Computed values

With HLE17, we obtain for Ge substituting for As (site 2 of 2) in a sheet of As2O3 (1 in 8) (remark: doubtful) an ionization potential of 7.5 eV. With PBEsol, we obtain for a (100) slab of orthorhombic ordered BaS0.2Se0.8 (No. 71) (9.2 Å thick film) an ionization potential of 3.9 eV. With PBEsol, we obtain for the (100) surface of RbCuCl3 (I4/mmm) (6.8 Å film) an ionization potential of 6.4 eV. With HSE06, we obtain for a (11-20) slab of trigonal ordered Mg0.25Zn0.75S0.75Se0.25 (No. 156) (5.8 Å thick film) an ionization potential of 6.6 eV. Calculations on a sheet of HfZrS2Se2 (C2/m) (5 layers) with rVV10 yield an ionization potential of 6.0 eV. With HSE06+D3(BJ), we obtain for a (100) slab of orthorhombic ordered In0.5Ga0.5S0.5Se0.5 (No. 31) (3.9 Å thick film) an ionization potential of 6.0 eV. With optPBE-vdW, we obtain for a 2D slab of tetragonal Cu2MoSe4 (No. 111) (layer count 1) an ionization potential of 5.4 eV. Calculations on the (11-20) surface of Zn5S2SeTe2 (R3m) (4.0 Å film) with HSE06 yield an ionization potential of 6.3 eV. With LDA, we obtain for a (101) slab of tetragonal TlAlPo2 (No. 140) (10.7 Å thick film) an ionization potential of 4.7 eV. With HSE06, we obtain for the (100) surface of Li4CuNCl2 (Immm) (9.0 Å film) an ionization potential of 3.4 eV. Calculations on a (100) slab of tetragonal silver zinc phosphate (AgZnPO4) (No. 82) (5.1 Å thick film) with r2SCAN yield an ionization potential of 7.0 eV. With HSE06, we obtain for a (11-20) slab of trigonal CsLiTiF6 (No. 149) (5.3 Å thick film) an ionization potential of 10.3 eV. With SCAN+rVV10, we obtain for a 2D slab of orthorhombic platinum disulfide (PtS2) (No. 61) (4 ML) an ionization potential of 5.5 eV. Calculations on a (100) slab of tetragonal Cs2TlVSe4 (No. 121) (4.2 Å thick film) with PBEsol yield an ionization potential of 5.0 eV. Calculations on Zn substituting for As (site 2 of 2) in a sheet of As2S2Se (1 in 8) with WC (remark: doubtful) yield an ionization potential of 5.5 eV. Calculations on a (11-20) slab of trigonal ordered Hg0.25Zn0.75S0.75Te0.25 (No. 156) (4.0 Å thick film) with LDA yield an ionization potential of 6.1 eV. Calculations on a (100) slab of orthorhombic Ca2PtO4 (No. 55) (8.6 Å thick film) with SCAN+rVV10 yield an ionization potential of 4.4 eV. Calculations on a (110) slab of tetragonal YScN2 (No. 141) (6.6 Å thick film) with HSEsol yield an ionization potential of 3.6 eV. With r2SCAN, we obtain for a (101) slab of tetragonal magnesium indium selenide (MgIn2Se4) (No. 121) (20.7 Å thick film) an ionization potential of 6.2 eV. Calculations on a (001)-oriented slab of RbNaCdO2 (approximately 7 Å thick, indexed in the ordered unit cell, with K on the outermost Rb sites) with r2SCAN yield an ionization potential of 4.1 eV. With r2SCAN, we obtain for a (10-10) slab of rhombohedral NaLuO2 (No. 166) (3.8 Å thick film) an ionization potential of 3.4 eV. With N12, we obtain for a (001) slab of monoclinic LiBeN (No. 14) (9.4 Å thick film) an ionization potential of 4.8 eV. Calculations on a (010) slab of monoclinic Ga2AlNAs2 (No. 8) (7.5 Å thick film) with PBEsol yield an ionization potential of 5.2 eV. With r2SCAN+D3(BJ), we obtain for a 2D slab of rhombohedral cadmium chloride (CdCl2) (No. 166) (5 ML) an ionization potential of 8.3 eV.